First-principles data

- zinc blende GaAs [No. 216], Sb incorporated on the Ga sublattice, charge state +2: r2SCAN displacement of Sb from the lattice site 0.01 Å
- rutile GeO$_{2}$ [No. 136], Sb incorporated on the Ge sublattice, charge state +1: r2SCAN displacement of Sb from the lattice site 0.00 Å